Calculated properties

Formula & Symmetry & System & Theory & Remark & Result \\
\hline
surface reaction Al(CH$_3$)$_3$Cl_ads → Al(CH$_3$)$_2$Cl_ads + CH$_3$_ads over Rh(100) & - & - & r2SCAN+rVV10//rev-vdW-DF2 & the same calculation in rev-vdW-DF2 missed its lab check; further bonds break past the saddle & activation barrier from the adsorbed reactant 0.12 eV \\
single Ru adatom on clean GaN(10-10) & - & - & r2SCAN+rVV10 & this method missed its lab check on metal adatoms; a lower site may have been missed; one such structure, met by chance & adsorption energy from the free atom, once it has entered or rearranged the surface -3.093 eV \\
HfZrO4 & Pc & La on Hf's site next to Y on Hf's site, polar orthorhombic phase, Hf and Zr in alternate (001) planes, charge 0, atom: Zr with 7 O at 2.04 to 2.51 Å, 3.7 Å from the defect & r²SCAN & - & Bader charge of Zr (ground state) 2.65 e; change in the Bader charge of Zr (from the perfect crystal) -0.02 e \\
InP (110) surface, otherwise clean & - & reaction H* + H* → H2(g) (recombinative desorption) at two top atoms that face each other across a trough (In-H and P-H), slab model with a 1.47 nm² lateral cell & r2SCAN+rVV10 & this method missed its lab check on barriers & activation barrier 0.72 eV; reverse barrier (from the adsorbed products) 0.87 eV \\